Task: estimate the PBEsol result for the band of the C-H stretch of CH bonded to three Si (one mode per cell) at the reacting site before the step Cl* + H* → HCl(g) (at the two atoms of one dimer (Si-Cl and C-H)) on (2×1)-reconstructed Si(001) with all other surface sites left bare (cell area 2.4 nm²) (remark: not checked against measurements).
Answer: absolute IR intensity A per cell (E-field perpendicular to the surface) 0.2 km/mol

Q: What does r2SCAN ΔSCF on r2SCAN+rVV10 geometries give for an Al atom (bonded to 2 C and Cl, and to F of the surface) of intact adsorbed AlMe2Cl on β-Si3N4(0001) with 6.0 F and 6.0 NH per nm² (θ = 0.67 nm⁻²) (remark: not checked against measurements)?
A: The ΔBE(Al 2p3/2) vs. Al bonded to 2 C and Cl in AlMe2Cl(g) is -1.38 eV, the initial-state Al 2p3/2 core-level binding-energy shift (reference: Al bonded to 2 C and Cl in gaseous AlMe2Cl) is -0.44 eV and the final-state effect on the aluminum 2p3/2 binding-energy shift relative to aluminum bonded to 2 C and Cl in gas-phase dimethylaluminium chloride is -0.94 eV.

Task: estimate the rev-vdW-DF2//r2SCAN+rVV10 result for the reaction Zr-O-H* + SiH3(NiPr2) → Zr-O-SiH3* + HNiPr2 (next cycle's ligand exchange; following O-H* + ZrCl4 → O-ZrCl3* + HCl and then O-ZrCl3* + H2O → O-ZrCl2(OH)* + HCl and then O-ZrCl2(OH)* + H2O → O-ZrCl(OH)2* + HCl and then O-ZrCl(OH)2* + H2O → O-Zr(OH)3* + HCl; the grafted Zr is bonded to one O and one OH of the surface) on α-cristobalite SiO2(101) with 4.9 single silanols per nm² (1.63 nm² cell) (remark: not checked against measurements).
Answer: energy change on reactant adsorption (adsorbed minus separated) -0.94 eV and energy of reaction ΔE_r (reactants and products both separated) -0.74 eV

Task: estimate the optB86b-vdW on r2SCAN geometries result for Co at the Si position (CoSi) in trimolybdenum silicide (Pm-3n) (remark: not checked against measurements).
Answer: heat of solution of cobalt (references: bulk Co and bulk Si) 1.42 eV

Q: What does G0W0@ωB97X-D3(BJ)//ωB97X-D3(BJ) give for gaseous ZnEt2(py) (name: diethyl(pyridine)zinc) (remark: not checked against measurements)?
A: The binding energy of occupied level 20, counted from the highest, with levels of like energy grouped is 16.7 eV, the binding energy of occupied level 21, counted from the highest, with levels of like energy grouped is 16.8 eV, the binding energy of occupied level 22, counted from the highest, with levels of like energy grouped is 18.3 eV, the binding energy of occupied level 23, counted from the highest, with levels of like energy grouped is 19.1 eV, the binding energy of occupied level 24, counted from the highest, with levels of like energy grouped is 19.2 eV and the binding energy of occupied level 25, counted from the highest, with levels of like energy grouped is 21.1 eV.

Q: What does HSE06 on r2SCAN geometries give for an In atom (bonded to 5 O; to 6 O without the defect; 2.62 Å from the defect) at an O vacancy holding one H (charge +1; as H on metal; the missing O was bonded to 4 In; nearest metals In at 2.1 Å, In at 2.2 Å, In at 2.6 Å, In at 2.6 Å and In at 3.7 Å) in amorphous In-Ga-Zn oxide (In:Ga:Zn = 3:1:1) (remark: such values missed their lab check, which had only other elements; a learned potential made the glass)?
A: The ¹¹⁵In quadrupole coupling C_Q (eQV_zz/h) is -212 MHz.

Task: estimate the r2SCAN result for nonpolar orthorhombic Pbcn HfO2 co-doped with 6.25% La on the cation sublattice and 3.12% H on the anion sublattice (fully relaxed Hf30La2O62H2 supercell, one special quasi-random structure) (remark: not checked against measurements).
Answer: ΔE vs. Pca2_1 24.7 meV per formula unit

Task: estimate the r2SCAN+rVV10//rev-vdW-DF2 result for NH3 on the (321) surface of molybdenum precovered with 6.3 bromine atoms per nm² (surface cell area 1.11 nm²) (remark: the same calculation in rev-vdW-DF2 missed its lab check on clean surfaces; the layer rearranges into a higher form than its reference, and a lower one may exist).
Answer: adsorption energy ΔE_ads (exothermic negative) -1.20 eV and ΔE_ads relative to the clean surface (positive = weaker adsorption) 0.09 eV

Task: estimate the collision-limit rate theory on ωB97M-V//ωB97X-D3(BJ) result for the gas-phase ligand exchange NiH(tmeda)Cl + AlH3 → NiH2(tmeda) + AlH2Cl (tmeda: tetramethylethylenediamine) (remark: not checked against measurements; no saddle was found, and the real rate may be far lower; a ground state's spin is unsure; needs a change of spin, so may be far slower; the pair may be trapped as a complex).
Answer: log10 of an upper bound on the reaction probability per collision (400 °C, triplet path, high-pressure limit) -0.1

Q: What does optB88-vdW//rev-vdW-DF2 give for CO on Si-terminated tetragonal WSi2(112) with 14.5 preadsorbed Si atoms/nm² (surface cell area 1.24 nm²) (remark: the same calculation in rev-vdW-DF2 missed its lab check on clean surfaces; the surface itself rearranges; the search may have missed a lower arrangement of the layer)?
A: The adsorption energy ΔE_ads (exothermic negative) is -1.18 eV and the ΔE_ads relative to the clean surface (positive = weaker adsorption) is -0.35 eV.

Task: estimate the r2SCAN-D4/SMD//B3LYP-D4 result for the aqueous cleavage of the Ge-Si bond of GeH2F-SiH3 (a cluster model of SiGe) by F⁻ (3 further explicit waters, etchant at 1 mol/L, direct path with no adduct) (remark: this method missed its lab check; the change with temperature is unreliable; ωB97M-V's barriers for Ge and SiGe are far above those from measured etch rates).
Answer: lg(k/s⁻¹) per bond from Eyring theory at 80 °C and c(etchant) = 1 mol/L -9.7

Task: estimate the PBEsol on r2SCAN geometries result for a Ti interstitial (Ti_i) in rhodium silicide (Pnma) (remark: not checked against measurements).
Answer: dissolution energy of Ti, referenced to bulk Ti 2.85 eV

Task: estimate the harmonic transition-state theory on rev-vdW-DF2 result for NH2* → NH* + H* on Rh(100) (remark: this method missed its lab check on barriers).
Answer: log10 of the forward rate constant in s⁻¹ at 200 °C 3.4, log10 of the forward rate constant in s⁻¹ at 300 °C 5.1, log10 of the forward rate constant in s⁻¹ at 400 °C 6.4 and log₁₀(k_−1/s⁻¹), reverse step, per site with θ = 1 for each reacting adsorbate, T = 300 °C 2.1

Task: estimate the r2SCAN result for a Ga atom (bonded to 4 O; to 5 O without the defect; 2.46 Å from the defect) at an O vacancy with one H 4.3 Å away (charge +1; as H on metal; the missing O was bonded to 3 Ga and 1 Zn; the metals nearest to the vacant site are Ga at 2.1 Å, Zn at 2.2 Å, Ga at 2.4 Å, Ga at 2.5 Å and Ga at 3.1 Å) in reduced-density amorphous InGaZnO4 (ρ = 5.53 g cm⁻³) (remark: such values missed their lab check; a learned potential made the glass; the structure isn't a minimum in HSE06).
Answer: ⁷¹Ga quadrupole coupling constant (C_Q) 12.4 MHz and quadrupolar asymmetry parameter η_Q 0.40

Q: What does HSE06 give for S on Ge's site next to interstitial F in diamond-cubic Ge (Fd-3m) (net spin 1 μB at charge 0 and 0 μB at charge -1) (remark: one charge is never the lowest (negative U); it has rearranged away from the named sites; one vibration describes it poorly; from an extrapolated curve; such values missed their lab check)?
A: The Huang-Rhys parameter for charge state -1, from the relaxed geometry of charge state 0 is 29.

Q: What does HSE06 give for an Au interstitial (Au_i) in c-boron nitride (remark: a lower state may be missing; not converged with the cell's size; spin-orbit coupling matters here, and is left out; less sure for a partly filled d or f shell; the host's gap may be too narrow; the guest may have taken a host atom's site; this method missed its lab check)?
A: The charge-state transition level (2+/1+) referenced to the VBM is 0.85 eV, the charge-state transition level (2+/1+) under the CBM is 4.94 eV, the charge-state transition level (1+/1−) referenced to the VBM is 2.92 eV and the charge-state transition level (1+/1−) under the CBM is 2.87 eV.

Q: What does r2SCAN on r2SCAN+rVV10 geometries give for intact adsorbed W(NtBu)2(NMe2)2 on bare Ru(0001) (coverage 0.63 per nm²) (remark: partly dissociated, with a bond stretched by over 18%; at best metastable, as a reacted form is lower)?
A: The work function after adsorption is 3.44 eV.

Task: estimate the r2SCAN result for a freestanding 2.9-nm-thick (10-11)-oriented thin film of titanium (P6_3/mmc) (film of 26 atomic layers, two Ti-terminated surfaces cut 0.37 Å above the underlying layer, conduction along [1-210] at 300 K, site-projected using atomic spheres) (remark: magnetic here, unlike the bulk, perhaps spuriously; functionals differ widely on its moments).
Answer: layer-resolved ballistic conductance fraction (layer 13 from the top) 4.3 %, layer-resolved ballistic conductance fraction (layer 14 from the top) 4.2 %, layer-resolved ballistic conductance fraction (layer 15 from the top) 4.1 %, layer-resolved ballistic conductance fraction (layer 16 from the top) 4.1 %, layer-resolved ballistic conductance fraction (layer 17 from the top) 4.1 % and layer-resolved ballistic conductance fraction (layer 18 from the top) 4.2 %

Task: estimate the r2SCAN result for Sn_Ga defect near the interface between amorphous HfO2 and the amorphous InGa3Zn2O8 beneath it (2.6 Å into the amorphous InGa3Zn2O8 from interface 1, at a site bonded to 4 O, Fermi level at the VBM of amorphous InGa3Zn2O8, against grey Sn and α-Ga) (remark: one site in one model; not checked against measurements).
Answer: E_form(q = +1) -0.13 eV

Q: What does transition-state theory on PBEsol give for a single adatom of Co on Cu(100) with one quarter of its top-layer sites taken by Ru (remark: not checked against measurements; the added element's arrangement is assumed)?
A: The per-path rate constant for hopping in the lowest-barrier direction at 25 °C is 1.8e-07 s⁻¹, the per-path rate constant for hopping in the lowest-barrier direction at 100 °C is 0.0015 s⁻¹, the per-path rate constant for hopping in the lowest-barrier direction at 250 °C is 41 s⁻¹ and the per-path rate constant for hopping in the lowest-barrier direction at 400 °C is 12000 s⁻¹.

Task: estimate the r2SCAN+rVV10 result for perovskite KTaO3 with 2 Na for K in 8 formula units (one quasi-random cell, stress-free, space group P4/mmm, pseudocubic axes a ≤ b ≤ c) (remark: not checked against measurements; its symmetry isn't settled).
Answer: lattice constant a 3.971 Å, length of lattice vector b 3.971 Å, c-axis lattice constant 3.971 Å, V_f.u. 62.61 Å³ and average bond angle at the anions bridging octahedra 179.3 °

Task: estimate the r2SCAN+rVV10 result for one He atom in amorphous phase of GeSe2 (static, min.-energy site, 1 cell, d(center–nearest atom) = 3.28 Å in pristine glass, min. contact d(He···Se) = 3.29 Å) (remark: a learned potential made the glass).
Answer: ω_harm of the guest (highest mode, fixed host) 140 cm^-1, rigid-host harmonic frequency ω of guest mode 2 (in descending order of frequency) 90 cm^-1 and 3rd highest harmonic frequency from the guest-only partial Hessian 90 cm^-1

Task: estimate the binary-encounter-Bethe (BEB) theory on G0W0 levels//ωB97X-D3(BJ) result for gaseous TaCl3Br (name: bromotrichlorotantalum) (remark: not checked against measurements).
Answer: total electron-impact ionization cross section at 8 eV 0.0590 Å², total electron-impact ionization cross section at 10 eV 0.291 Å², total electron-impact ionization cross section at 12 eV 0.636 Å², total electron-impact ionization cross section at 15 eV 3.17 Å², total electron-impact ionization cross section at 20 eV 8.08 Å² and total electron-impact ionization cross section at 30 eV 14.1 Å²

Q: What does rev-vdW-DF2 give for an ordered monolayer of the phosphonic acid C11H23O3P (R-PO(OH)2 → RPO3H* + H*, R = undec-10-enyl, H* on a surface anion) on pristine (-111) facet of monoclinic-phase ZrO2 (2.25 molecules/nm², 1 per cell) (remark: this kind of calculation missed its lab check; such changes were mostly too negative; protons moved, so the layer isn't quite the equation's product)?
A: The surface-dipole contribution to the work function change on coating (vacuum-level step, no band bending) is -0.89 eV.